Computed values

At the DFT (PBEsol) level, LaBiAl2O6 in P42/mcm (+1.5% uniaxial strain along [100], other dimensions held) shows a mean nearest-neighbor separation of 2.022 Å, a shortest Al–neighbor distance in the first coordination shell of 1.904 Å and a distance from Al to its farthest first-shell neighbor of 1.920 Å.